Y2IrPd3In2 in P3m1 | r2SCAN | E_f -0.80 eV per atom
CsRbTlCl3 in P21/m | r2SCAN+rVV10 | ΔE(VB1–VB2) 0.00 eV